Calculated properties

solid Sr(C9H10BN6)2 (C9H10BN6 has SMILES c1cnn([BH-](n2cccn2)n2cccn2)c1), 4 formula units per primitive cell of the P21/c molecular crystal | r²SCAN-D4//rev-vdW-DF2 (remark: the same calculation in rev-vdW-DF2 missed its lab check on differences between like compounds; melting and decomposition are ignored; this method overstates metal-organics' vapor pressures, on average over tenfold) | log10 of the vapor pressure in Pa (25 °C): -7.2 | log10 of the vapor pressure in Pa (150 °C): 0.5 | log10 of the vapor pressure in Pa (200 °C): 2.5 | log10 of the vapor pressure in Pa (250 °C): 4.0 | sublimation temperature at a vapor pressure of 1 Torr: 463 K
solid Co(hfac)2(H2O)2, molecular crystal, space group C2/c, 2 formula units per primitive cell | r²SCAN+rVV10//rev-vdW-DF2 (remark: the same calculation in rev-vdW-DF2 missed its lab check on differences between like compounds; melting and decomposition are ignored; the crystal has an imaginary mode; a very soft mode may overstate the entropy and pressure) | log10 of the vapor pressure in Pa (25 °C): -13.5 | log10 of the vapor pressure in Pa (125 °C): -4.9 | log10 of the vapor pressure in Pa (175 °C): -2.0 | log10 of the vapor pressure in Pa (225 °C): 0.3 | sublimation temperature at a vapor pressure of 1 Torr: 549 K
solid Mn(C6H5O)(CO)3 (C6H5O has SMILES [O-]C=C1C=CC=C1), molecular crystal, space group P21/c, 4 formula units per primitive cell | r²SCAN-D4//rev-vdW-DF2 (remark: the same calculation in rev-vdW-DF2 missed its lab check on differences between like compounds; melting and decomposition are ignored; this method overstates metal-organics' vapor pressures, on average over tenfold) | log10 of the vapor pressure in Pa (25 °C): 0.3 | log10 of the vapor pressure in Pa (75 °C): 2.6 | log10 of the vapor pressure in Pa (125 °C): 4.3 | sublimation temperature at a vapor pressure of 1 Torr: 336 K
solid Cr(C10H14O)(CO)3 (C10H14O has SMILES CCOCCc1ccccc1), 4 formula units per primitive cell of the P21/c molecular crystal | r²SCAN-D4//rev-vdW-DF2 (remark: the same calculation in rev-vdW-DF2 missed its lab check on differences between like compounds; melting and decomposition are ignored; this method overstates metal-organics' vapor pressures, on average over tenfold) | log10 of the vapor pressure in Pa (25 °C): -3.0 | log10 of the vapor pressure in Pa (100 °C): 1.0 | log10 of the vapor pressure in Pa (150 °C): 2.9 | log10 of the vapor pressure in Pa (200 °C): 4.4 | sublimation temperature at a vapor pressure of 1 Torr: 401 K
solid Gd(C5HMe4)3 (C5HMe4 has SMILES Cc1c(C)c(C)[cH-]c1C), molecular solid in R-3, primitive cell of 2 formula units, assumed to pack like the corresponding yttrium compound | r²SCAN+rVV10//rev-vdW-DF2 (remark: the same calculation in rev-vdW-DF2 missed its lab check on differences between like compounds; melting and decomposition are ignored) | log10 of the vapor pressure in Pa (25 °C): -9.9 | log10 of the vapor pressure in Pa (200 °C): 0.1 | log10 of the vapor pressure in Pa (250 °C): 1.7 | log10 of the vapor pressure in Pa (300 °C): 3.0 | sublimation temperature at a vapor pressure of 1 Torr: 538 K
solid Fe(C7H5Cl2)(C5H5) (C7H5Cl2 has SMILES ClC(Cl)=C[c-]1cccc1), 4 formula units per primitive cell of the P21/c molecular crystal | r²SCAN-D4//rev-vdW-DF2 (remark: the same calculation in rev-vdW-DF2 missed its lab check on differences between like compounds; melting and decomposition are ignored; this method overstates metal-organics' vapor pressures, on average over tenfold) | log10 of the vapor pressure in Pa (25 °C): 0.8 | log10 of the vapor pressure in Pa (50 °C): 2.0 | log10 of the vapor pressure in Pa (100 °C): 4.0 | log10 of the vapor pressure in Pa (150 °C): 5.4 | sublimation temperature at a vapor pressure of 1 Torr: 326 K